First-principles data

vdW-DF2 run on SiH4 over Ir(111) partly covered by a (2×2) O adlayer of one-quarter monolayer in fcc threefold hollows, coverage 0.98 per nm², reacted: split into SiH2 (on Ir and O) and 2 × H (on Ir), 2 Si-H bonds opened (remark: not checked against measurements; the product may have another structure in this method; other products may be lower) finished: reactive adsorption energy from the gas (negative if exothermic) = -1.25 eV
r²SCAN run on non-crystalline In-Ga oxide of metal composition In:Ga = 1:2, O atom (bonded to 1 In and 2 Ga; 3.37 Å from the defect) at an O vacancy holding two H (charge 0; as two H on metals; the missing O was bonded to 1 In and 2 Ga; nearest metals Ga at 1.9 Å, In at 2.4 Å, In at 3.1 Å, Ga at 3.3 Å and Ga at 3.4 Å) (remark: not checked against measurements; a learned potential made the glass; includes a lasting rearrangement of the glass; with the core hole its sign may differ) finished: initial-state O 1s binding-energy shift (relative to its element's mean in the defect-free film) = -0.92 eV, initial-state O 1s binding-energy shift (relative to the same atom without the defect) = -0.03 eV
LAK on r²SCAN geometries run on amorphous Ga2O3 (a-Ga2O3), Ga atom (bonded to 5 O at 1.82 to 2.23 Å), pristine, quenched model 1 (remark: such values missed their lab check; a learned potential made the glass; the sign means little, as η is near 1) finished: quadrupole coupling C_Q of ⁷¹Ga = -11.4 MHz
r²SCAN run on amorphous In-Ga-Zn-O (In:Ga:Zn = 1:1:2), O atom (bonded to 4 Zn; 2.18 Å from the defect) at an O vacancy (charge 0; the missing O was bonded to 1 In, 1 Ga and 2 Zn; nearest metals Zn at 1.6 Å, In at 1.9 Å, Zn at 2.3 Å, Ga at 2.5 Å and Zn at 3.2 Å) (remark: such values missed their lab check; a learned potential made the glass; it may ionize in a larger cell; includes a lasting rearrangement of the glass) finished: quadrupole coupling C_Q of ¹⁷O = 1.53 MHz, field-gradient asymmetry η = 0.47
LC-ωPBE-D3(BJ)/SMD//B3LYP-D4 with no outer waters run on aqueous equilibrium [NbO(O2)2(H2O)2]⁻ + H2O2 ⇌ [Nb(O2)3(H2O)]⁻ + 2 H2O, ligand, in any protonation state: peroxide (remark: not checked against measurements, and ωB97M-V/SMD's mean absolute error on binding constants is 8.1 log units) finished: log10 of the equilibrium constant at 25 °C = 4.3
CCSD(T)//ωB97X-D3(BJ) run on electron-induced heterolytic dissociation Si2H3 → SiH2⁻ + SiH⁺ in the gas phase, parent molecule: disilenyl radical (remark: not checked against measurements) finished: thermochemical threshold energy at 0 K = 9.21 eV
CCSD(T)//ωB97X-D3(BJ) run on gaseous AlFI, name: fluoroiodoaluminium (remark: not checked against measurements) finished: vertical ionization energy = 8.50 eV, vertical electron affinity = 1.89 eV, adiabatic electron affinity = 2.43 eV, anion vertical detachment energy = 2.84 eV
DD-PBE0 run on oxygen vacancy in low-density amorphous InGaZnO4 (5.53 g/cm³), EF − E_CBM = 0, Δμ = 0 with respect to ½O2 (remark: a learned potential made the glass; not checked against measurements) finished: standard deviation over sites of the formation energy (charge +2) = 0.63 eV